Calculated properties

binary-encounter-Bethe (BEB) theory on G0W0 levels//ωB97X-D3(BJ) run on gaseous 1-C4H8, name: 1-butene (remark: this method missed its lab check) finished: peak total electron-impact ionization cross section = 11.2 Å²
HSE06 on r²SCAN geometries run on hexagonal SiC (P63mc), Sc on Si's site at the Si core of the basal 30° Shockley partial, 4H polytype, Burgers vector 1/3⟨1-100⟩, line along ⟨11-20⟩, glide plane (0001), core structure: glide set, with its core atoms paired along the line, one defect per 12.3 Å of line (remark: the same calculation in r2SCAN missed its lab check in Si) finished: binding energy to the dislocation (positive if they attract, Fermi level 0.72 eV above the valence band) = 2.31 eV, binding energy to the dislocation (positive if they attract, Fermi level 2.96 eV above the valence band) = 1.04 eV
TASK on r²SCAN geometries run on Al:CdS in the wurtzite (P6₃mc) structure at [Al] = 2.8×10²⁰ cm⁻³, i.e. 1.39% of the Cd sites, periodic array of neutral dopants, at the undoped r2SCAN+rVV10 lattice, no spin-orbit coupling (remark: not checked against measurements) finished: Fermi level above the conduction band edge (undoped host with as many electrons in jellium) = 0.574 eV
binary-encounter-Bethe (BEB) theory on G0W0 levels//ωB97X-D3(BJ) run on gaseous AlMe(NHtBu), name: (tert-butylamido)(methyl)aluminium (remark: not checked against measurements) finished: electron-impact ionization rate coefficient (Maxwellian electrons, kT = 2 eV) = 9.6e-16 m³/s, electron-impact ionization rate coefficient (Maxwellian electrons, kT = 3 eV) = 6e-15 m³/s, electron-impact ionization rate coefficient (Maxwellian electrons, kT = 5 eV) = 3.3e-14 m³/s, electron-impact ionization rate coefficient (Maxwellian electrons, kT = 10 eV) = 1.6e-13 m³/s
r²SCAN run on Ge atom occupying an Ta site in amorphous Ta50N32O18, mean over sites (remark: a learned potential made the glass) finished: Bader charge of Ge = -0.16 e, Bader volume of Ge = 15.8 Å³, magnetic moment of Ge = 0 μB, distance from Ge to its nearest atom = 2.11 Å
LDA on r²SCAN+rVV10 geometries run on a shorted capacitor of polar (Pca21) Hf0.5Zr0.5O2 (001) between N-ended TiN(111) electrodes, 8 cation planes thick, ordered alloy, rock-salt TiN strained to fit the film, abrupt single-domain model, polarization counted from cubic fluorite, with 1/2 O added for each outermost cation at its top interface, at the top electrode (remark: the same calculation in r2SCAN+rVV10 missed its lab check; an electrode reconstructed; includes any change in the interface's bonding) finished: change in the electron barrier on polarization switching (pointing away from the electrode minus toward it) = 0.46 eV
HSE06 ΔSCF on r²SCAN+rVV10 geometries run on dried a-SiO2 with strained, exposed Si atoms and 1.4 free OH groups per nm², F atom (in ClF; bonded to Cl) of reacted ClF3 (split into ClFO (with O from the slab, with no bond to the surface) and 2 × F (on Si)), coverage 0.69 per nm² (remark: not checked against measurements; one small patch, and a learned potential made the glass; the surface is metastable, as it has a lower form; other products may be lower; less sure, as electrons probably drifted into a level that the hole pulls down) finished: core-level F 1s binding-energy shift (relative to F bonded to Cl in gaseous ClF3, a mean over 3 such atoms) = -0.59 eV
RPBE//rev-vdW-DF2 run on elementary step Si3H8* → SiH3SiH2* + SiH3* on the Si-terminated tetragonal WSi2(112) slab bearing 8.0 Cl per nm², 1.24 nm² cell (remark: the surface itself rearranges; the layer rearranges into a lower form than its reference; the layer has a lower arrangement that the search missed; counts from the reactant's rearranged layer; the top may be too high, as its layer is in a higher form than the reactant's; may include a further rebuilding of the surface; the reactant is unbound in this method, so this means little) finished: activation barrier from the adsorbed reactant = 3.44 eV
r²SCAN-D4/SMD//B3LYP-D4 with no outer waters and a literature proton hydration energy run on aqueous [NiF4(H2O)2]⁻/[NiF4(H2O)2]²⁻ couple (remark: the same calculation in ωB97M-V/SMD missed its lab check; the method's mean absolute error on like measurements is 0.26 V; a species may have a lower form) finished: standard reduction potential vs SHE = 0.70 V
r²SCAN + T-matrix and Boltzmann transport run on c-In2O3, Ca_In center, C2-symmetric In site, charge +1, no free-carrier scattering (remark: this method missed its lab check on dopants that give free carriers; the defect's scattering is probably a little low) finished: lattice thermal conductivity at 300 K (1e17 defects/cm³) = 13.4 W/(m K), lattice thermal conductivity at 300 K (1e18 defects/cm³) = 13.4 W/(m K), lattice thermal conductivity at 300 K (1e19 defects/cm³) = 13.1 W/(m K), lattice thermal conductivity at 300 K (1e20 defects/cm³) = 11.0 W/(m K), lattice thermal conductivity at 300 K (1e21 defects/cm³) = 6.13 W/(m K)
RPBE on rescaled r²SCAN geometries run on cubic Rh (Fm-3m), Ti-Ti pair (Ti on Rh's site), 108-site supercell, 3.78 Å apart, on lattice sites 3.81 Å apart, sharing 4 host neighbours (remark: the same calculation in r2SCAN missed its lab check on indium's pairs in Cu and Ag; the interaction reaches far, so further shells and periodic images may matter) finished: binding energy (positive if they attract) = -0.068 eV
rev-vdW-DF2 run on SiH2I2 adsorbed on Si-terminated tetragonal MoSi2(112) precovered with 8.1 Cl per nm², 1.24 nm² cell (remark: the surface itself rearranges; the layer has a lower arrangement that the search missed; may include a further rebuilding of the surface) finished: longest I-Si bond length within the adsorbate = 2.46 Å, Si-H bond length within the adsorbate = 1.49 Å